Simulation summary

compound & symmetry & theory & remark & E$_{f}$ [eV/atom] \\
\hline
intermetallic NiAg$_{3}$ & Pm$\bar{3}$m & RPA@PBEsol & doubtful: it includes the strain energy of another functional's geometry & 0.19 \\
intermetallic ZnAu$_{2}$Al & P4/mmm & HSE06 & - & -0.29 \\
Au$_{2}$In$_{2}$TeSe$_{3}$ & C2 & LDA & doubtful: it includes the strain energy of another functional's geometry & -0.19 \\
ScGe$_{2}$SbSeS$_{4}$ & Cm & r2SCAN & - & -0.73 \\
intermetallic Y$_{2}$PtCu & P4/mmm & N12 & - & -0.65 \\
rhodium nickel antimonide Rh$_{2}$NiSb & I4/mmm & PBEsol & - & -0.25 \\
LiAgTeBr6 & R3 & PET-MAD-S 1.6+D3(BJ) (machine-learned potential) & - & -0.92 \\
ZrNiGe & P4/nmm & PBEsol & - & -0.83 \\
SnHfSi2O8 & P2/m & N12 & - & -2.52 \\
Hf$_{2}$TaVS$_{4}$Se$_{4}$ & C2/m & HSE06+D3(BJ) & - & -1.37 \\
intermetallic MoCu$_{3}$Zn$_{2}$ & P4/mmm & PBEsol & - & 0.01 \\
ordered Zr$_{0.5}$Ti$_{1.5}$Ge & I4mm & r2SCAN+SOC & doubtful: it includes the strain energy of another functional's geometry & -0.71 \\